First-principles data

## AlGeTe3 (R-3)
r²SCAN+rVV10 results
ΔEf: -0.30 eV per atom

## CdHgSSe (R3m)
DFT-HSE06 results
computed smallest direct band-gap energy Eg,dir: 0.69 eV

## Br6Cs2NaSb (Fm-3m), (311) surface
r²SCAN+rVV10 results
γ_surf: 0.28 J/m2

## Ba2NdAlO5 (P21)
r²SCAN+rVV10 results
ΔEf: -3.32 eV per atom

## Pt3Rh (I4/mmm)
DFT-r2SCAN results
maximum on-site magnetic moment: 1.00 Bohr magnetons
μ0M: 0.41 T
magnitude of the spin polarization at the Fermi level: 7 %
energy of the lowest non-ferromagnetic order relative to the ferromagnetic state: 51 meV per magnetic atom

## zinc-blende SZn (F-43m)
r²SCAN, of the electrons alone, at long wavelengths results
double refraction: 0.000
refractive index n: 2.330
measured: refractive index = 2.35 (sphalerite, at 589 nm); SZn (wurtzite, P63mc): size of the birefringence = 0.004 (single crystal, at 1400 nm)

## MnO6SbSr2 (I4/m)
r²SCAN+U results
maximum on-site magnetic moment: 3.34 Bohr magnetons
μ0M: 0.37 T
energy of the lowest non-ferromagnetic order relative to the ferromagnetic state: 8 meV per magnetic atom

## CaO4Y2 (Pnma), (102) surface
DFT-r2SCAN results
γ_surf: 1.24 J/m2

## MgAl (P4/mmm), (110) surface
r²SCAN+rVV10 results
γ_surf: 0.99 J/m2

## SrZnO2 (Pnma)
DFT-r2SCAN results
lattice contribution to the thermal conductivity at 300 K, maximized over direction (Boltzmann equation, r2SCAN functional): 6.48 W/m-K

## GaO4V2 (I4_1/amd)
r²SCAN+U results
average volume per atom: 10.5 Å³/atom

## BaS4Sn3 (P2_1/c)
DFT-HSE06 results
computed band gap Eg: 1.41 eV